Calculated properties

| Crystal | Case | Functional | Result |
|---|---|---|---|
| bare Al(111) | surface Al atom (bonded to 6 Al, and to N of the adsorbate; 0.6 Å above the adsorbate-free surface's top heavy atom; one of 2 alike) beside intact adsorbed Hf(NEtMe)4, coverage 0.69 per nm² | r²SCAN on r²SCAN+rVV10 geometries | Bader charge of Al (ground state) 0.78 e; Bader charge of Al (with the core hole, counting its charge) -0.34 e |
| 2H-AlN | complex formed by substitutional B on the Al site and substitutional Y on the Al site, charge 0 | DFT (r2SCAN) | Bader charge of Al (one atom 3.3 Å from the defect's centre) 2.40 e; Bader charge of N (one atom 3.5 Å from the defect's centre) -2.31 e; Bader charge of Al (mean over 2 atoms 3.8 Å from the defect's centre) 2.40 e; Bader charge of Al (one atom 4.2 Å from the defect's centre) 2.40 e |